Computed values

At the DFT (r2SCAN) level, Cs2Au4Sn in F-43m shows a calculated bandgap energy of 0.0 eV.

According to r2SCANh, HfCoYN3 in Pmmn has a calculated minimum vertical gap between the valence and conduction bands of 1.08 eV and a D_calc of 8.76 g/cm3.